Calculated properties

Formula, Case, Theory, Remark, Oxygen K-edge photoabsorption cross section at peak 1 of 2 [Mb], "σ_peak (O K-edge, 2nd of 2 peaks) [Mb]"
amorphous In2O3 (a-In2O3), "mean spectrum of 56 random O atoms, no defects, spectrum broadened by 1 eV and calibrated in energy to the experimental ZnO peak", r2SCAN with half a core hole, not checked against measurements; a learned potential made the glass, 1.09, 0.85